Calculated properties

Formula	Case	Functional	Remark	Result
surface reaction cyclo[C(CH₃)(SiH₃)CHCHCHCH]* -> cyclo[C(CH₃)(SiH₂)CHCHCHCH]* + H* on Si-terminated ZrSi₂(021) (cell setting with c < a < b)	-	harmonic transition-state theory on r2SCAN+rVV10//rev-vdW-DF2	the same calculation in rev-vdW-DF2 missed its lab check on barriers	log10 of the rate constant of the forward reaction in s⁻¹ at 200 °C 11.2; log10 of the rate constant of the forward reaction in s⁻¹ at 300 °C 11.6; log10 of the rate constant of the forward reaction in s⁻¹ at 400 °C 11.8; log10 of the reverse rate constant in s⁻¹ at 300 °C, per site at unit coverages 2.0; log₁₀ of the surface reaction probability per collision from the gas phase at 300 °C 0.0
the reaction MoO2* → MoO* + O* on Si-terminated Mo3Si(110) precovered with 14.8 Si per nm²	1.35 nm² cell	harmonic transition-state theory on rev-vdW-DF2	this method missed its lab check on clean surfaces' barriers; the surface itself rearranges; a ligand has nearly left the adsorbed molecule; the layer has a lower arrangement that the search missed; the saddle has no imaginary mode on a rigid slab; a lower path, on which other bonds change too, may exist; the barrier may be too low, as DFT didn't follow the whole path	log10 of the rate constant of the forward reaction in s⁻¹ at 200 °C 8.5; log10 of the rate constant of the forward reaction in s⁻¹ at 300 °C 9.2; log10 of the rate constant of the forward reaction in s⁻¹ at 400 °C 9.7
H₂O₂* → 2 OH* on Cp-precovered Rh(111) (1.9 Cp/nm²)	surface cell area 1.57 nm²	harmonic transition-state theory on r2SCAN+rVV10//rev-vdW-DF2	the same calculation in rev-vdW-DF2 missed its lab check on clean surfaces' barriers; the slab's lower magnetic state isn't used	log10 of the rate constant of the forward reaction in s⁻¹ at 200 °C 12.4; log10 of the rate constant of the forward reaction in s⁻¹ at 300 °C 12.5; log10 of the rate constant of the forward reaction in s⁻¹ at 400 °C 12.6; log10 of the reverse rate constant in s⁻¹ at 300 °C, per site at unit coverages -13.5
AlH(CH₃)₂I* + Cu* → Al(CH₃)₂I* + CuH* on η2-CuAl(001) (axes b < c < a) with mixed Al/Cu termination	-	harmonic transition-state theory on RPBE//rev-vdW-DF2	the saddle is only one stage's, and another may be higher; the barrier may be too low, as DFT didn't follow the whole path; DFT didn't follow the whole path	log10 of the forward rate constant in s⁻¹ at 200 °C, per site at unit coverages 10.2; log10 of the forward rate constant in s⁻¹ at 300 °C, per site at unit coverages 10.5; log10 of the forward rate constant in s⁻¹ at 400 °C, per site at unit coverages 10.7; log10 of the reverse rate constant in s⁻¹ at 300 °C, per site at unit coverages 8.2